Computed values

DFT-PBE predicts that B2 rubidium chloride has a static dielectric constant of 9.3. Measurements on RbCl (NaCl structure, Fm-3m) find a static permittivity of 4.9 (300 K).